formula  system  functional  remark  result
bare (100)-oriented silicon surface with asymmetric dimers in a primitive (2×2) pattern  C atom (bonded to 3 H and O; one of 4 alike) of intact adsorbed Ti(OMe)4, coverage 0.85 per nm²  r2SCAN ΔSCF on r2SCAN+rVV10 geometries  not checked against measurements  initial-state part of the C 1s shift (relative to C bonded to 3 H and O in gaseous Ti(OMe)4) 1.54 eV
clean (0001) surface of ruthenium  C atom (bonded to 3 C and Ru; one of 2 alike) of intact adsorbed Ru(EtCp)2, coverage 0.99 per nm²  r2SCAN ΔSCF on r2SCAN+rVV10 geometries  not checked against measurements; at best metastable, as a reacted form is lower  initial-state part of the C 1s shift (relative to C bonded to 3 C and Ru in gaseous Ru(EtCp)2, after adding the adsorbate-free surface's work function) 2.06 eV